Computed values

## Al2Sc5N7 in R-3m, biaxial ε∥ = +1%, (0001) plane
PET-OMAD-S (machine-learned potential) results
E(ε) − E(0): 3.229 meV atom⁻¹
average of the two in-plane principal stresses (tension taken as positive): 4.904 GPa

## PbSn2Ta9 in C2/m, biaxial ε∥ = -2.4%, (100) plane
PET-OMAD-S (machine-learned potential) results
E(ε) − E(0): 10.13 meV atom⁻¹
average of the two in-plane principal stresses (tension taken as positive): -2.624 GPa

## TaGdO4 in P2/c, under +4.5% shear between [010] and [100]
PET-OMat-S (machine-learned potential) results
E(ε) − E(0): 5.160 meV atom⁻¹
shear stress: 2.811 GPa

## SiAsS in P-1, uniaxial strain ∥ [100]: +2.4%
DFT (LDA) results
remark: doubtful: it relaxed to a cell whose proportions differ from the given one's by over 8%
E(ε) − E(0): 1.009 meV atom⁻¹
longitudinal stress in uniaxial tension (+) or compression (−): 0.684 GPa

## ZnGeO3 ilmenite, (11-20) biaxial strain, ε∥ = +3%, ε⊥ = 0
DFT-PBEsol results
E(ε) − E(0): 20.37 meV atom⁻¹
average of the two in-plane principal stresses (tension taken as positive): 9.971 GPa

## Cd6SeS3Te2 in C2, +1.2% shear strain between [100] and [010]
DFT-PBEsol results
E(ε) − E(0): 0.267 meV atom⁻¹
shear stress: 0.253 GPa

## Sc3Pd2Ni in P4/mmm, -3% uniaxial strain along [110], other dimensions held
DFT-r2SCAN results
remark: doubtful
E(ε) − E(0): 8.451 meV atom⁻¹

## PbTe in P6_3/mmc, uniaxial strain ∥ [11-20]: -1.6%
DFT-PBEsol results
E(ε) − E(0): 0.830 meV atom⁻¹
longitudinal stress in uniaxial tension (+) or compression (−): -0.512 GPa